* 1T-SnS₂ (monolayer, free-standing), defect: Al adatom: dielectric-dependent range-separated hybrid r2SCAN (remark: a shallow level, mostly set by the cell's size; depends on the cell's size; the adatom has sunk in, nearly as a split interstitial; the same atoms are lower as another defect; such values missed their lab check) ε(+1/0) − E_v 2.65 eV, E_c − ε(+1/0) 0.93 eV, defect level ε(+1/0) with respect to the vacuum level -5.38 eV
* cubic indium sesquioxide, V_In-Mg_In, on the In site with 6 O neighbours at a mean 2.18 Å and the In site with 6 O neighbours at a mean 2.19 Å, net spin 4 μB at charge +2 and 3 μB at charge +1: HISS (remark: the same atoms are lower as another defect; the host itself traps this carrier about as well; this method missed its lab check) ε(+2/+1) − E_v 0.97 eV, E_c − ε(+2/+1) 2.57 eV
* an extra Sc atom in organosilicate glass (SiCOH) with one methyl group to each Si, mean over cells' lowest sites: r2SCAN+rVV10 on r2SCAN geometries (remark: not checked against measurements; the glass is a bond-switching model) ε(+2/+1) − E_v 1.62 eV, ε(+1/0) − E_v 4.59 eV
* 4H-carborundum, P_C-Mg_Si, in its lowest form at each charge: DD-r2SCAN (remark: the spin is unsure; not checked against measurements) ε(+1/0) − E_v 0.66 eV, dε(+1/0)/dP, referenced to the VBM 3 meV/GPa, d(E_C − E_T)/dp, +1/0 level 0 meV/GPa
* zinc-blende GaAs in F-43m, S on As's site next to interstitial H, in its lowest form at each charge: DD-r2SCAN (remark: the pair may not be bound) ε(+2/0) − E_v 0.29 eV, dε(+2/0)/dP, referenced to the VBM -29 meV/GPa, d(E_C − E_T)/dp, +2/0 level 142 meV/GPa
* monoclinic zirconium oxide in P2₁/c, Ti_Zr-Mg_Zr, in its lowest form at each charge: r2SCAN (remark: the pair may not be bound; its two charges lie on unlike sites or axes; not checked against measurements) ε(−2/−3) − E_v 3.85 eV, dε(-2/-3)/dP, referenced to the VBM 25 meV/GPa, d(E_C − E_T)/dp, -2/-3 level -24 meV/GPa
* monoclinic hafnium dioxide, V_O-Y_Hf, on the O site with 3 Hf neighbours at a mean 2.08 Å, net spin 0 μB at charge -1 and 1 μB at charge -2: HSE06 (remark: the pair isn't bound at some charges) ε(−1/−2) − E_v 5.60 eV, E_c − ε(−1/−2) 0.12 eV
* rhombohedral LaAlO3 in R-3c, Au on La's site: DD-RSH-CAM (remark: spin-orbit coupling matters here, and is left out; less sure for a partly filled d or f shell; r2SCAN misplaces the host's 4f levels; a charge may not be stable; a lower state may be missing; the carriers may be the host's own; the host's gap may be too wide) ε(+2/+1) − E_v 0.17 eV, E_c − ε(+2/+1) 6.25 eV
* Zn₄SeS₃ in P4̄3m, point defect Nb_Zn, an ordered alloy: r2SCAN with HSE06 band edges (remark: less sure for a partly filled d or f shell; the host's gap may be too narrow) ε(+2/+1) − E_v 0.76 eV, E_c − ε(+2/+1) 2.28 eV, ε(+1/0) − E_v 2.53 eV, E_c − ε(+1/0) 0.50 eV
* InAl7N8 in Cm, Ce on In's site, an ordered alloy: DD-RSH-CAM (remark: less sure for a partly filled d or f shell; not checked against measurements) ε(+1/0) − E_v 3.28 eV, E_c − ε(+1/0) 1.94 eV
* Si2CN4 in Aea2, interstitial Cu: DD-RSH-CAM (remark: a lower state may be missing; less sure for a partly filled d or f shell; a charge may not be stable; this method missed its lab check) ε(+1/0) − E_v 5.21 eV, E_c − ε(+1/0) 2.24 eV, ε(0/−1) − E_v 5.26 eV, E_c − ε(0/−1) 2.20 eV
* ZnMgO₂ in Pmc2₁, point defect Agᵢ, an ordered alloy: HSE06 + a hydrogenic model with r2SCAN's band mass (remark: a lower state may be missing; less sure for a partly filled d or f shell; the host's gap may be too narrow; this method missed its lab check) ε(+1/0) − E_v 3.78 eV, E_c − ε(+1/0) 0.08 eV
* zircon-type hafnium(IV) silicate, point defect Coᵢ: DD-RSH-CAM (remark: a lower state may be missing; not converged with the cell's size; less sure for a partly filled d or f shell; the carriers may be the host's own; a charge may not be stable; this method missed its lab check) ε(+4/+3) − E_v 0.88 eV, E_c − ε(+4/+3) 8.01 eV
* diamond-cubic germanium in Fd3̄m, In_Ge-In_Ge, net spin 1 μB at charge -1 and 0 μB at charge -2: r2SCAN (remark: the pair isn't bound at some charges; one charge would lose its carrier to a band; this method missed its lab check) ε(−1/−2) − E_v 0.45 eV, E_c − ε(−1/−2) 0.00 eV
* B4 zinc monoxide, point defect P_O: DD-RSH-CAM (remark: the host's gap may be too wide; this method missed its lab check) ε(+5/+3) − E_v 2.53 eV, E_c − ε(+5/+3) 1.41 eV, ε(+3/0) − E_v 2.74 eV, E_c − ε(+3/0) 1.20 eV
* beta-trisilicon tetranitride, Hf_Si-C_Si, net spin 1 μB at charge -1 and 0 μB at charge -2: r2SCAN (remark: it has rearranged away from the named sites; this method missed its lab check) ε(−1/−2) − E_v 3.28 eV, E_c − ε(−1/−2) 1.71 eV
* hafnium zirconate in Pc, point defect Si_Hf, net spin 0 μB at charge 0 and 1 μB at charge -1, in a metastable form at charge -1: HSE06 (remark: it has rearranged away from the named sites) ε(0/−1) − E_v 5.26 eV, E_c − ε(0/−1) 0.35 eV
* tungstic oxide in P2₁/c, point defect Mn_W: DD-RSH-CAM (remark: less sure for a partly filled d or f shell; a less sure level; this method missed its lab check) ε(+1/−4) − E_v 2.26 eV, E_c − ε(+1/−4) 1.60 eV
* zinc-blende ZnS, point defect V_S, net spin 1 μB at charge +1 and 0 μB at charge 0: r2SCAN (remark: one charge is never the lowest (negative U); this method missed its lab check) ε(+1/0) − E_v 0.77 eV, E_c − ε(+1/0) 1.94 eV
* beta-Ga2O3 in C2/m, Hf on Ga's site next to a vacancy of Ga, on the Ga site with 4 O neighbours at a mean 1.84 Å and the Ga site with 4 O neighbours at a mean 1.84 Å, net spin 2 μB at charge +2 and 1 μB at charge +1: HSE06 (remark: one charge is never the lowest (negative U); the pair isn't bound at some charges) ε(+2/+1) − E_v 1.24 eV, E_c − ε(+2/+1) 2.97 eV
* α-Al2O3 in R-3c, La on Al's site next to a vacancy of O, net spin 0 μB at charge +2 and 1 μB at charge +1, in a metastable form at charge +1: r2SCAN (remark: this method missed its lab check) ε(+2/+1) − E_v 3.55 eV, E_c − ε(+2/+1) 3.60 eV
* wurtzite GaN in P63mc, P on N's site next to interstitial Ga, in its lowest form at each charge: HSE06 (remark: not checked against measurements) ε(+3/+1) − E_v 2.01 eV, dε(+3/+1)/dP, referenced to the VBM 12 meV/GPa, d(E_C − E_T)/dp, +3/+1 level 26 meV/GPa
* BiSbTe₃ in P2/m, point defect Sr_Sb, an ordered alloy: DD-RSH-CAM + a hydrogenic model with r2SCAN's band mass (remark: an unsure finite-size correction; spin-orbit coupling matters here, and is left out; this method missed its lab check) ε(0/−1) − E_v 0.00 eV, E_c − ε(0/−1) 0.47 eV
* Ge4Se3S in P-1, interstitial Mo, an ordered alloy: G0W0 from r2SCAN + r2SCAN+rVV10 relaxation energies (remark: a lower state may be missing; less sure for a partly filled d or f shell; not converged with the cell's size; not checked against measurements) ε(0/−2) − E_v 1.18 eV
* zinc-blende gallium(III) antimonide in F4̄3m, point defect O_Sb, net spin 0 μB at charge +1 and 1 μB at charge 0: HISS (remark: one charge is never the lowest (negative U); this method missed its lab check) ε(+1/0) − E_v 0.69 eV, E_c − ε(+1/0) 0.39 eV
* zinc-blende SiGe in F-43m, C on Si's site next to interstitial H, an ordered alloy, net spin 0 μB at charge +1 and 1 μB at charge 0: HISS (remark: the same atoms are lower as another defect; this method missed its lab check) ε(+1/0) − E_v 0.27 eV, E_c − ε(+1/0) 1.08 eV
* zinc-blende cadmium(II) sulfide, point defect Bi_S: HSE06 (remark: spin-orbit coupling matters here, and is left out; not checked against measurements) ε(+3/+1) − E_v 0.47 eV, E_c − ε(+3/+1) 1.64 eV, ε(+1/0) − E_v 0.96 eV, E_c − ε(+1/0) 1.14 eV, ε(0/−1) − E_v 1.52 eV, E_c − ε(0/−1) 0.59 eV
* Al₃InAs₄ in P4̄3m, point defect Znᵢ, an ordered alloy: DD-RSH-CAM (remark: a lower state may be missing; this method missed its lab check) ε(+2/0) − E_v 1.46 eV, E_c − ε(+2/0) 0.80 eV
* AlGaSb₂ in P4̄m2, point defect Siᵢ, an ordered alloy: HSE06 (remark: a lower state may be missing; spin-orbit coupling matters here, and is left out; this method missed its lab check) ε(+2/0) − E_v 0.62 eV, E_c − ε(+2/0) 0.47 eV
* vanadium on Ti's site in free-standing monolayer TiS3: r2SCAN+rVV10 + SOC (remark: such values missed their lab check) ε(0/−1) − E_v 1.30 eV, E_c − ε(0/−1) -0.78 eV, defect level ε(0/-1) with respect to the vacuum level -4.29 eV
* InAlP2 in P-4m2, interstitial Pt: G0W0 from r2SCAN + r2SCAN relaxation energies (remark: a lower state may be missing; spin-orbit coupling matters here, and is left out; less sure for a partly filled d or f shell; a charge may not be stable; not converged with the cell's size; not checked against measurements) ε(+2/+1) − E_v 0.10 eV